Formula; Symmetry; Method; Result
Cd2As2PI; C2/c; r²SCAN+rVV10; "P-site V_zz -7.26 ×10²¹ V/m²; EFG asymmetry (P) 0.84; I-site V_zz -19.2 ×10²¹ V/m²; EFG asymmetry (I) 0.06; I quadrupolar coupling constant C_Q (absolute value) 319 MHz; highest I NQR frequency 95.6 MHz"
TiPd9Sb2; P4/mmm; r²SCAN; "Ti-site V_zz 0.48 ×10²¹ V/m²; EFG asymmetry (Ti) 0.00; Ti quadrupolar coupling constant C_Q (absolute value) 2.87 MHz; highest Ti NQR frequency 0.616 MHz; Sb-site V_zz 2.06 ×10²¹ V/m²; EFG asymmetry (Sb) 0.00"